Computed values

formula  symmetry  case  method  remark  surface energy [J/m²]
trigonal NiPtRu<sub>2</sub>  P3m1, #156  (11-20) facet, 8.1 Å slab  DFT-LDA  doubtful: it includes the strain energy of another functional's geometry  3.40